{"compound": "pristine Al(111)", "system": "Co atom (in C11H10Co2O5; bonded to 5 C, and to Al of the surface) of the adsorbed product of the step CCTBA → CO* + C11H10Co2O5* (CCTBA dissociates at its Co-C bond), coverage 0.91 per nm²", "method": "PBEsol ΔSCF on r2SCAN+rVV10 geometries", "remark": "its lab check passed, but had no case like this; its calibration, in a metal, may not carry over; the product may have lower forms; less sure for a transition metal in a compound", "core-level Co 2p3/2 binding energy (from the Fermi level, calibrated to one measured line) [eV]": 780.42}
{"compound": "pristine Co(0001)", "system": "surface Co atom (bonded to 9 Co, and to O of the adsorbate; 0.1 Å above the adsorbate-free surface's top heavy atom; one of 2 alike) beside the adsorbed product of the step OH* → O* + H* (earlier: OH is adsorbed alone), coverage 1.19 per nm²", "method": "RPBE ΔSCF on r2SCAN+rVV10 geometries", "remark": "its calibration, in a metal, may not carry over; the product may have lower forms; about the mean of a spin-split line", "core-level Co 2p3/2 binding energy (from the Fermi level, calibrated to one measured line) [eV]": 778.32}
{"compound": "bare Pt(111)", "system": "Co atom (in C11H10Co2O5; bonded to 4 C, and to 2 Pt of the surface) of the adsorbed product of the step CCTBA → CO* + C11H10Co2O5* (CCTBA dissociates at its Co-C bond), coverage 0.94 per nm²", "method": "RPBE ΔSCF on r2SCAN+rVV10 geometries", "remark": "its lab check passed, but had no case like this; the program warned about the relaxation's electronic state; its calibration, in a metal, may not carry over; the product may have lower forms; less sure for a transition metal in a compound", "core-level Co 2p3/2 binding energy (from the Fermi level, calibrated to one measured line) [eV]": 778.91}